Simulation summary

Compound  Space group  Method  Formation energy [eV per atom]
ordered SnS0.5Te0.5  Pmn21  LDA  -0.4